DFT results

Formula  Space group  Case  Functional  Remark  Result
ordered Ga$_{0.8}$Al$_{0.2}$As  Imm2  -  r²SCAN  -  formation energy -0.5 eV per atom
HgMg$_{3}$S$_{2}$Te$_{2}$  P3m1  -  PBEsol  -  bulk modulus 44 GPa
Pb$_{4}$CdSTe$_{4}$  R$\bar{3}$m  +3% uniaxial strain along [1-100]  r²SCAN  without LO-TO splitting  highest zone-center phonon frequency 188 cm⁻¹
Zn$_{2}$Ge$_{2}$PAs$_{3}$  C2  -  PBEsol  -  hole mass (harmonic mean over directions) 0.085 m_e; shear modulus (Hill average) 42.73 GPa; Young's modulus (Hill average) 107.0 GPa; highest zone-centre vibration of the computed cell 353.9 cm⁻¹; Poisson's ratio (Hill average) 0.252; longitudinal speed of sound in a polycrystal 5.028 km/s
CsRbAuCl  R3m  -  HSE06  -  computed band gap 3.3 eV
Pb$_{7}$Sn$_{3}$ intermetallic  C2/m  -  BEEF-vdW  -  density of states within about 0.2 eV of the Fermi level 0.541 states/eV per atom
TiSi$_{4}$C$_{5}$  P3m1  -  SevenNet-0 (machine-learned potential)  -  shear modulus (Hill average) 89.86 GPa; Young's modulus (Hill average) 235.0 GPa; elastic constant C11 353.8 GPa; elastic constant C12 143.4 GPa; elastic constant C13 115.8 GPa; elastic constant C33 376.1 GPa
nickel boride (NiB)  Cmcm  -  SCAN  -  density of states within about 0.2 eV of the Fermi level 0.269 states/eV per atom; mean Fermi velocity 5.085 10⁵ m/s
Sc2AsS  R-3m  -  PBEsol  -  lowest optical phonon at the zone centre (negative if imaginary) 190.8 cm⁻¹; resistivity from phonons at 300 K (in the basal plane) 19.10 μΩ cm; resistivity from phonons at 300 K (along c) 17.16 μΩ cm; electron-phonon coupling constant λ 0.325; electrons' mean free path at 300 K 7.779 nm
Ti3In  I4/mmm  -1% uniaxial strain along [001]  LDA  -  computed band gap 0.0 eV
VNi intermetallic  P2$_{1}$/m  -1.6% uniaxial strain along [010]  OFR2  -  density of states within about 0.2 eV of the Fermi level 1.211 states/eV per atom; mean Fermi velocity 2.514 10⁵ m/s; energy relative to the unstrained cell 3.072 meV/atom; uniaxial stress, positive in tension -5.030 GPa
K$_{2}$Na$_{2}$SeTe  P4mm  -  r²SCAN  -  density 2.875 g/cm³; mean distance to the nearest neighbour 3.127 Å; lattice constant a 4.887 Å; lattice constant c 7.998 Å; mean distance from the K site to its 9 nearest neighbours 3.641 Å